Simulation summary

formula; case; method; remark; Zn 2p3/2 core-level shift with respect to the substrate line [eV]
bare (10-10) facet of hexagonal wurtzite ZnO; "surface Zn atom (bonded to 3 O, and to O of the adsorbate; level with the adsorbate-free surface's top heavy atom) beside the adsorbed product of the step MeOH → OMe* + H* (MeOH dissociates at a bond to H), adsorption density 0.75 nm⁻²"; HSE06 ΔSCF on r2SCAN+rVV10 geometries; the product may have lower forms; 0.64